DFT results

m-HfO₂, fluorine-on-oxygen substitution neighboring an yttrium-on-hafnium substitution, charge +1, spin 1/2, on the O site with 3 Hf at a mean 2.08 Å, about C1 symmetry, nucleus: Hf with 7 O at 2.06 to 2.18 Å, 2.13 Å from the atom with the most spin
functional: hybrid DFT (HSE06)
remark: the isotropic part lacks core polarization
isotropic hyperfine coupling constant of ¹⁷⁷Hf: -20.8 MHz
¹⁷⁷Hf anisotropic hyperfine parameter b (A∥ = a + 2b): 0.84 MHz

HfZrO4 (Pc), W on Hf's site next to a vacancy of O, polar orthorhombic phase, Hf and Zr in alternate (001) planes, charge +1, spin 1/2, on the O site with 2 Hf and 2 Zr at a mean 2.19 Å, about C1 symmetry, nucleus: Hf with 7 O at 2.04 to 2.24 Å, 3.5 Å from the atom with the most spin
functional: PBEsol on HSE06 geometries
remark: hardly checked against measurements for such a metal; the isotropic part lacks core polarization
isotropic hyperfine coupling constant of ¹⁷⁷Hf: 18.1 MHz
¹⁷⁷Hf anisotropic hyperfine parameter b (A∥ = a + 2b): 0.83 MHz

HfSiO₄ (I4₁/amd), phosphorus-on-silicon substitution neighboring a phosphorus-on-silicon substitution, charge -1, spin 1/2, about C1 symmetry, nucleus: Hf with 8 O at 2.11 to 2.34 Å, 3.78 Å from the atom with the most spin
functional: r2SCAN on HSE06 geometries
remark: this charge is never the stable one; the isotropic part lacks core polarization
isotropic hyperfine coupling constant of ¹⁷⁷Hf: 10.9 MHz
¹⁷⁷Hf anisotropic hyperfine parameter b (A∥ = a + 2b): 1.05 MHz